At the rev-vdW-DF2 level, C2H5 adsorbed on Ru(0001) precovered with 2.9 PF3 per nm² (1.02 nm² cell) shows a shortest adsorbate-to-substrate C–Ru bond distance of 2.17 angstrom, a shortest adsorbate-to-substrate H–Ru bond distance of 1.98 angstrom, a maximum C-H bond length within the adsorbate of 1.16 angstrom and a C–C bond distance in the adsorbate of 1.54 angstrom.